Simulation summary

crystal; system; method; remark; Ga 1s binding energy shift without final-state effects, relative to the Ga average in the defect-free film [eV]; initial-state contribution to the Ga 1s binding energy shift, referenced to the same atom with no defect present [eV]
amorphous InGaZnO₄ with a low mass density of 4.75 g cm⁻³; "Ga atom (bonded to 4 O; 3.82 Å from the defect) at an O vacancy (charge 0; the missing O was bonded to 1 In and 2 Ga; nearest metals Ga at 1.5 Å, In at 1.9 Å, Ga at 2.7 Å, Zn at 3.2 Å and Zn at 3.3 Å)"; r²SCAN; "not checked against measurements; a learned potential made the glass; with the core hole its sign may differ"; -0.33; -0.17